[r2SCAN+rVV10] SiAsS (C2/m): incompressibility = 26 GPa